DFT results

| compound | symmetry | case | functional | remark | result |
|---|---|---|---|---|---|
| monoclinic hafnia | - | Zr-Si pair (ZrHf–SiHf), net charge 0 e | DFT-r2SCAN | - | Bader charge on a single O atom at 3.9 Å from the defect centre -1.30 e; Bader charge on a single Hf atom at 4.1 Å from the defect centre 2.65 e; Bader charge on a single Hf atom at 4.2 Å from the defect centre 2.64 e |
| hydroxylated hexagonal La2O3(0001) (10.0 OH/nm²) | - | O atom (in C2H3O2; bonded to C, and to La of the surface; accepting an H bond from O) of the adsorbed product of the step OH* + AcOH → OAc* + H2O, areal coverage of 0.83 per square nanometer | r2SCAN on r2SCAN+rVV10 geometries | one of several forms of this termination; the surface is metastable, as it has a lower form; the product may have lower forms; a little less sure, as it converged slowly | net Bader charge of the core-ionized oxygen atom, core-hole charge included -0.72 e; increase in the adsorbate's Bader electron population with the core hole (an overestimate of the charge transfer) 0.16 |
| beta-gallium(III) oxide | - | vacancy-Zn pair (VO–ZnGa), defect charge -1, 3-fold O site (O–Ga 1.84–1.94 Å) and 6-fold Ga site (Ga–O 1.94–2.07 Å) | DFT-r2SCAN | the vacancy's electrons may be shared out unevenly | mean Bader charge per atom for 2 O atoms lying 3.6 Å from the defect center -1.30 e; mean Bader charge per atom for 2 O atoms lying 3.8 Å from the defect center -1.31 e |
| α-cristobalite SiO2(101) with 4.9 single silanols per nm² | - | surface O atom (bonded to Si, and to Fe of the adsorbate; 0.3 Å below the adsorbate-free surface's top heavy atom) beside the adsorbed product of the step O-Fe(C5H5)* + H2O → O-Fe(OH)* + CpH (earlier: FeCp2 binds at O-H and loses Cp as CpH), coverage 0.61 per nm² | r2SCAN on r2SCAN+rVV10 geometries | the product may have lower forms | Bader charge on O in the ground state -1.48 e |
| monoclinic ZrO2 | P21/c | Ti on Zr's site next to interstitial F, charge -1 | DFT-r2SCAN | - | Bader charge on a single O atom at 2.8 Å from the defect centre -1.29 e; Bader charge on a single O atom at 3.0 Å from the defect centre -1.20 e; Bader charge on a single O atom at 3.2 Å from the defect centre -1.35 e; Bader charge on a single O atom at 3.3 Å from the defect centre -1.34 e; Bader charge on a single O atom at 3.4 Å from the defect centre -1.33 e; mean Bader charge per atom for 2 O atoms lying 3.6 Å from the defect center -1.31 e |
| cubic yttria | - | Si-Ge pair (SiY–GeY), q = -2, 6-fold coordinated Y site, host Y–O bond lengths 2.25–2.33 Å | DFT-r2SCAN | - | mean Bader charge per atom for 2 O atoms lying 3.6 Å from the defect center -1.46 e; mean Bader charge per atom for 2 O atoms lying 4.0 Å from the defect center -1.44 e; Bader charge on a single O atom at 4.1 Å from the defect centre -1.42 e; Bader charge on a single Y atom at 4.7 Å from the defect centre 2.21 e; Bader charge on a single O atom at 5.1 Å from the defect centre -1.43 e; Bader charge on a single Y atom at 5.1 Å from the defect centre 2.20 e |
| magnesia (MgO) | Fm-3m | Na-Al pair (NaMg–AlMg), charge 0, atom: O with 1 Al at 1.94 Å, 4 Mg at 2.02 to 2.27 Å and 1 Na at 2.22 Å, 1.9 Å from the defect | DFT-r2SCAN | - | ground-state Bader charge of O -1.67 e; shift in the QTAIM atomic charge of O from its value in the defect-free crystal 0.00 e |
| hydroxyl-terminated α-Al2O3(0001) at a bridging OH coverage of 15.3 nm⁻² | - | O atom (in a molecule with no bond to the surface; bonded to C; accepting 2 H bonds from O) of intact adsorbed butanal, areal coverage of 0.73 per square nanometer | r2SCAN on r2SCAN+rVV10 geometries | less sure, as electrons probably drifted into a level that the hole pulls down | net Bader charge of the core-ionized oxygen atom, core-hole charge included -0.70 e; increase in the adsorbate's Bader electron population with the core hole (an overestimate of the charge transfer) 0.29 |